hybrid DFT (HSE06) gives Fe2Si (space group P-3m1) (+0.8% uniaxial strain along [0001]) a calculated band gap of 0.00 eV.
GW (G0W0@r2SCAN) gives B8 BeSe (at 2 GPa) a calculated band gap of 1.04 eV. In experiments on BeSe (F-43m) at ambient pressure, the band gap is 4.2 eV.
LAK predicts that Sc3As2S (space group P-3m1) has a calculated band gap of 0.00 eV.
hybrid DFT (HSE06) predicts that In2Au4SbBi (space group Cmme) has a calculated band gap of 0.00 eV.